DFT results

La$_3$MnO$_6$ in No. 36 by r2SCAN+U => distance between the nearest manganese and oxygen atoms 1.84 angstrom, distance between the nearest lanthanum and oxygen atoms 2.37 angstrom
Hf4NiCu in P4/mmm by r²SCAN => distance between the nearest hafnium and nickel atoms 2.76 angstrom, distance between the nearest hafnium and copper atoms 2.83 angstrom
LaYAu$_4$ in No. 123 by r²SCAN => shortest Au–Au distance 2.93 angstrom, distance between the nearest yttrium and gold atoms 2.98 angstrom, distance between the nearest lanthanum and gold atoms 3.15 angstrom
Cs$_2$MgFe(CN)$_6$ (cesium magnesium hexacyanoferrate(II)) in No. 225 by r²SCAN => distance between the nearest carbon and nitrogen atoms 1.17 angstrom, distance between the nearest iron and carbon atoms 1.88 angstrom, distance between the nearest magnesium and nitrogen atoms 2.15 angstrom, distance between the nearest cesium and nitrogen atoms 3.70 angstrom
Ni$_8$AlGe$_2$ in No. 12 by r²SCAN => distance between the nearest nickel and germanium atoms 2.31 angstrom, distance between the nearest nickel and aluminum atoms 2.43 angstrom
Sr$_2$YPuO$_6$ in No. 14 by r2SCAN+U => distance between the nearest plutonium and oxygen atoms 2.14 angstrom, distance between the nearest yttrium and oxygen atoms 2.26 angstrom, distance between the nearest strontium and oxygen atoms 2.50 angstrom
Ag$_4$Al$_7$ in No. 1 by r²SCAN => distance between the nearest silver and aluminum atoms 2.76 angstrom, shortest Al–Al distance 2.78 angstrom
RbPuS4 in P4/nbm by r²SCAN => shortest S–S distance 2.11 angstrom, distance between the nearest plutonium and sulfur atoms 2.91 angstrom, distance between the nearest rubidium and sulfur atoms 3.46 angstrom